DFT results

r2SCAN+rVV10 predicts that the band of the C-H stretch of CH2 bonded to C and N (the higher in wavenumber of 2 such; one mode per cell) at the reacting site after the step O-H* + SiMe3(NEt2) → O-SiMe2(NEt2)* + CH4 on α-cristobalite SiO2(101) slab bearing 4.9 single silanols (≡Si-OH) per square nanometer of surface (computational cell 1.6 nm² in area) (remark: such values missed their lab check in r2SCAN+rVV10; the product may have lower forms) has a harmonic vibrational frequency of 3067 cm^-1, a 0→1 transition wavenumber (Morse oscillator estimate) of 2933 cm^-1 and an ω_harm (D in place of H) of 2269 cm^-1.